formula; symmetry; system; theory; result
Ca2NI; P63/mmc; at 1 GPa; SevenNet-0 (machine-learned potential); volume 22.9 Å3/atom
Sn5Cu; Cmmm, No. 65; -; BEEF-vdW; electronic DOS in a window of about ±0.2 eV centered on the Fermi energy 0.519 states/eV per atom
Mg2Zr3; R-3m, No. 166; -; MACE-MPA-0 (machine-learned potential); bulk modulus 71 GPa
ordered Cs0.5Rb0.5CaSb; P4mm, No. 99; -; BLYP; "elastic stiffness constant C33 21.95 GPa; elastic stiffness constant C44 5.40 GPa; Hill-averaged Poisson ratio 0.271; longitudinal sound velocity vl (polycrystalline) 2.816 km s⁻¹; speed of sound (shear waves, polycrystal) 1.580 km s⁻¹; ΘD (elastic) 147.0 K"